Calculated properties

1. Ge1 La1 Ti1(100) in P4/nmm, no. 129, film thickness 10.3 Å: PBEsol magnetization M 0.12 μB per atom
2. Mn1 Rh3 Zr4(110) in P4/mmm, no. 123, film thickness 9.1 Å: MACE-MPA-0 (machine-learned potential) E_surf 1.54 J/m^2
3. thallium(I) triiodide(010) in Pnma, no. 62, film thickness 12.4 Å: PBEsol CBM depth below vacuum 4.45 eV
4. Mg3 Sr4 Zn2(110) in C2/m, no. 12, film thickness 12.8 Å: r2SCAN E_surf 0.67 J/m^2
5. Cr3 Nb4 in P6/mmm, no. 191: HSE06 electronic DOS in a window of about ±0.4 eV centered on the Fermi energy 0.619 states/eV per atom
6. Ca1 I6 K1 Sb1(11-20) in P312, no. 149, film thickness 11.8 Å: PBEsol ionization energy 6.19 eV
7. Ba1 Ca2 P2(10-11) in P-3m1, no. 164, film thickness 7.2 Å: HSE06 ionization energy 3.73 eV
8. Co1 Hf2 Ni6, (001)-oriented film, film thickness ~12 Å, plane indexed on the ordered lattice: WC magnetization M 0.15 μB per atom
9. Br4 Cl2 Hf1 In2(110) in C2/m, no. 12, film thickness 11.7 Å: LDA ionization energy 6.65 eV
10. As3 Se1 Te4 Y8 in R-3m, no. 166, neutral vacant As site, 32-atom cell, chemical potentials of the pure elements: PBEsol E_form 4.02 eV
11. TaNb2N3 in P21/m, C substituting for N (next to 2 Nb and 4 Ta), 1 in 12: r2SCAN substitutional energy 1.19 eV
12. Au4 Hf1 Sc1(110) in P4/mmm, no. 123, film thickness 9.9 Å: mBEEF vacuum work function 4.63 eV
13. Co3Ni3Si4 in Pmm2: PBEsol electronic DOS in a window of about ±0.4 eV centered on the Fermi energy 0.738 states/eV per atom, spin polarization around the Fermi energy -16.91 %, maximum site-projected spin moment 0.590 Bohr magnetons
14. Ag1 Co4 Ta1 in F-43m, no. 216, neutral vacant Ta site, 24-atom supercell: BLYP electronic DOS in a window of about ±0.4 eV centered on the Fermi energy 1.329 states/eV per atom, spin polarization around the Fermi energy -54.18 %, total spin magnetic moment of the cell 17.34 Bohr magnetons, maximum site-projected spin moment 1.221 Bohr magnetons
15. IrCo3Ni in R3m: PBEsol volume 11.4 Å³/atom
16. Ir8 V1 in I4/mmm, no. 139, neutral vanadium antisite on the Ir site (next to 11 Ir and 1 V), 27-atom supercell: HSE06 electronic DOS in a window of about ±0.4 eV centered on the Fermi energy 0.722 states/eV per atom
17. H2 Sr2 Te1(100) in I4/mmm, no. 139, film thickness 6.2 Å: PET-OMAD-S+D3(BJ) (machine-learned potential) E_surf 1.22 J/m^2
18. Ti2Bi in I4/mmm, Pb substituting for Bi, 1 in 10: HSE06 (remark: doubtful: it includes the strain energy of another functional's geometry) substitutional energy 0.47 eV
19. L12 Pt3Ag in Pm-3m, (311) surface, 4.8 Å film: SOGGA vacuum work function 5.39 eV
20. MoNiP in Pnma, (010) surface, 10.9 Å film: PBEsol vacuum work function 4.72 eV
21. Au1 In2 La3 Mg1 Pt2 in Amm2, no. 38: HSE06 calculated band-gap energy 0.00 eV
22. Cs1 F6 Rb1 Te1 in P3, no. 143, neutral Li interstitial, 27-atom cell, chemical potentials of the pure elements: r²SCAN+D4 E_form -1.08 eV
23. Au5 Mg2 Pd5 in C2/m, no. 12, neutral Mg antisite on the Pd site (next to 6 Au, 2 Mg and 4 Pd), 36-atom supercell: r²SCAN+rVV10 electronic DOS in a window of about ±0.4 eV centered on the Fermi energy 0.319 states/eV per atom
24. Au1 Cu3 In5 Sn3 in Cm, no. 8: MACE-MPA-0 (machine-learned potential) volume 23.1 Å³/atom
25. Cu2HgGeS3Te in Cm, Bi substituting for Te, 1 in 4: r2SCAN a 8.085 Å, b lattice parameter 7.986 Å, c-axis lattice parameter 6.727 Å, average bond length at the dopant site (4 nearest neighbors) 2.679 Å, ΔV_atom/V_atom 0.546 %
26. Ag1 Al4 Co2 Ni1(100) in Cmmm, no. 65, film thickness 12.1 Å: PET-OMat-S (machine-learned potential) E_surf 1.70 J/m^2
27. Hf2NiC in Cmcm, (110) surface, 9.8 Å film: HSE06 calculated band-gap energy 0.00 eV
28. Ge1 Pt9 Ti2 in P4/mmm, no. 123, neutral O interstitial, 24-atom cell, chemical potentials of the pure elements: r²SCAN+D3(BJ)-ATM E_form 4.39 eV
29. K2 P2 Si1 in Ibam, no. 72: r2SCAN formation energy from the elements -0.61 eV/atom
30. H1 N1 Ra1 in I4mm, no. 107, neutral vacant N site, 24-atom supercell: PBEsol calculated widest band gap in the vicinity of the Fermi level 1.029 eV, calculated energy gap between occupied and unoccupied states 0.000 eV
31. Cd1 Hg1 Se3 Zn1 in P1, no. 1, neutral vacant Zn site (site 1 of 2), 24-atom supercell: r²SCAN0 calculated widest band gap in the vicinity of the Fermi level 1.337 eV, calculated energy gap between occupied and unoccupied states 0.000 eV
32. Zr2ZnN in Cmcm, (100) surface, 4.9 Å film: PET-OMAD-S (machine-learned potential) E_surf 2.15 J/m^2